| Compound | Space group | Case | Theory | Remark | Magnetic moment [Bohr magnetons per atom] |
|---|---|---|---|---|---|
| Cr₅Ir | No. 123 | (1 1 0) facet, 6.0 Å slab | r²SCAN | doubtful | 0.45 |